DFT results

At the r²SCAN level, Sr₂Nb₂O₇ (space group #63) shows an energy of formation of -3.3 eV per atom.
According to PBEsol, Ta₄MoS₁₀ (space group #160) has a density of states within about 0.4 eV of the Fermi level of 0.509 states/eV per atom.
At the HSEsol level, Ti₂TaZn₆(101̄0) (space group #191) (18.9 Å slab) shows a work function of 4.7 eV.
According to PBEsol, SbVO₄(001) (space group #14) (10.3 Å slab) (remark: not the ground state) has a density of states within about 0.2 eV of the Fermi level of 0.338 states/eV per atom, a spin polarisation near the Fermi level of 93.60 % and a largest spin moment on one atom of 1.159 μB.
According to r²SCAN, Ba₂CuSi₂O₇ (space group #113) has a largest spin moment on one atom of 0.700 μB.
At the MACE-MPA-0+D3(BJ) (machine-learned potential) level, As substituting for Te in RbAuTe (space group #194) (substituted fraction x = 1/8) shows a substitution energy of 0.9 eV.
According to PBEsol, Ca substituting for Sr (site 2 of 2) in pseudowollastonite-type SrSiO₃ (substituted fraction x = 1/6) has a substitution energy of 0.2 eV.
At the PBEsol level, NbRu₃Al₂ (space group #123) shows a density of states within about 0.4 eV of the Fermi level of 0.481 states/eV per atom.
According to HISS, the (10-11) surface of HfTi6Sn4 (space group R-3m) (9.5 Å film) (remark: doubtful: it includes the strain energy of another functional's geometry) has a surface energy of 1.8 J/m².
At the r²SCAN level, a neutral Al-on-Pt antisite defect (site 1 of 3) in Ca₂Pt₄Al₃Si (space group #115) (supercell size: 30 atoms) shows a mean outward shift of the defect site's first shell of neighbours of 0.095 Å and a largest shift of a host atom of 0.144 Å.
According to r2SCAN+rVV10, Ti3Ir2NiGaSi2 (space group Amm2) has a volume of 14 Å³ per atom.
According to PBEsol, Cu substituting for Fe (6-fold site) in Fe₇Al₄Ge₆ (space group #229) (substituted fraction x = 1/14) (remark: doubtful) has a net spin moment of the cell of 14.4 μB.
At the MS-B86bl level, a neutral Te-on-Ga antisite defect (site 1 of 2) in ordered In₀.₆₂₅Ga₀.₃₇₅Te (space group #139) (32-atom cell, μi = μi(pure element)) (remark: doubtful: it includes the strain energy of another functional's geometry) shows a defect formation energy of 0.4 eV.
At the MS-B86bl level, a freestanding sheet of IrNi₃Se₈ shows a work function of 5.2 eV.
At the rev-vdW-DF2 level, the neutral Y vacancy (6-fold site) in Y₄TeSe₂ (space group #166) (supercell size: 28 atoms) shows a density of states within about 0.4 eV of the Fermi level of 0.661 states/eV per atom.
At the r²SCAN level, Co₃Pd₂Ni₃(112̄0) (space group #160) (6.4 Å slab) shows a net moment of 1.1 μB per atom.